{"formula": "the reaction CH3CH2OH* → CH3CHOH* + H* on Mo(110) precovered with 3.6 PF3 per nm²", "case": "1.12 nm² cell", "xc": "harmonic transition-state theory on RPBE//rev-vdW-DF2", "remark": "any barrier to entering the layer is left out", "log₁₀ of the reaction probability per gas-surface collision at 300 °C, without blocking by the layer": -8.7}
{"formula": "Rh(CH2CHCH2)3* → Rh(CH2CHCH2)2(CH2CHCH)* + H* on Rh(211) precovered with 7.3 CO/nm²", "case": "supercell area of 1.78 nm²", "xc": "harmonic transition-state theory on RPBE//rev-vdW-DF2", "remark": "the barrier may be too high, as the path starts above the reactants' lowest state; any barrier to entering the layer is left out; may be too fast, as any rise to the separated fragments isn't counted", "log₁₀ of the reaction probability per gas-surface collision at 300 °C, without blocking by the layer": -31.9}
{"formula": "the reaction Ir(C2H4)2(Cp)* → Ir(C2H4)2* + (Cp)* on Ir(111) precovered with 5.6 NH per nm²", "case": "1.61 nm² cell", "xc": "harmonic transition-state theory on r2SCAN+rVV10//rev-vdW-DF2", "remark": "the same calculation in rev-vdW-DF2 missed its lab check on clean surfaces' barriers; counts from the reactant's rearranged layer; the search may have missed a lower arrangement of the layer; a lower path, on which other bonds change too, may exist; the saddle is mainly another motion than the bond's breaking; may be too fast, as any rise to the separated fragments isn't counted", "log₁₀ of the reaction probability per gas-surface collision at 300 °C, without blocking by the layer": -11.9}
{"formula": "splitting of surface-bound N2H4 into 2 surface-bound NH2 fragments on the (0001) face of ruthenium already carrying 2.9 CH2CHCH2 per square nanometer", "case": "supercell area of 1.02 nm²", "xc": "harmonic transition-state theory on RPBE//rev-vdW-DF2", "remark": "any barrier to entering the layer is left out", "log₁₀ of the reaction probability per gas-surface collision at 300 °C, without blocking by the layer": -8.5}
{"formula": "dissociation of MoCl5* into MoCl4* and Cl* on the Si-terminated (112) surface of tetragonal MoSi2 precovered with 4.8 Cl atoms/nm²", "case": "supercell area of 1.24 nm²", "xc": "harmonic transition-state theory on rev-vdW-DF2", "remark": "this method missed its lab check on clean surfaces' barriers; the surface itself rearranges; the layer rearranges into a higher form than its reference, and a lower one may exist; may be too fast, as any rise to the separated fragments isn't counted", "log₁₀ of the reaction probability per gas-surface collision at 300 °C, without blocking by the layer": -0.3}